First-principles data

Zn8Ag4La (C2/m) by BEEF-vdW -> DOS within ~0.4 eV of E_F 0.465 states/eV per atom
TaHf4Se5Te5 (P3m1) by HSE06+D3(BJ) (remark: doubtful: the cell's symmetry or starting geometry may have kept it from a lower structure) -> DOS within ~0.4 eV of E_F 0.213 states/eV per atom
V3WTa2C6 (C2/m), neutral vacancy on the Ta sublattice (v(Ta)), 24-atom cell by BLYP -> DOS within ~0.4 eV of E_F 0.420 states/eV per atom
NbHfN2 (P-6m2), neutral vacancy on the N sublattice (V(N)) (next to 3 Hf and 3 Nb), 48-atom cell by r2SCAN+SOC -> DOS within ~0.4 eV of E_F 0.299 states/eV per atom
PtLa2Si2 (C2/m), neutral vacancy on the Pt sublattice (V(Pt)), 30-atom cell by DFT-HSE06 -> DOS within ~0.4 eV of E_F 0.483 states/eV per atom
TiAl2 (Cmmm) by vdW-DF3-opt1 -> DOS within ~0.4 eV of E_F 0.490 states/eV per atom
Y3LuCu4C4 (I-42m) by LDA+SOC -> DOS within ~0.4 eV of E_F 0.377 states/eV per atom
GdFe2 (Fd-3m), neutral C interstitial, 24-atom cell by DFT-r2SCAN -> DOS within ~0.4 eV of E_F 0.755 states/eV per atom, electron spin polarization in an energy window around E_F -46.79 %, total spin magnetic moment of the cell 85.04 μ_B, maximum site-projected spin moment 6.556 μ_B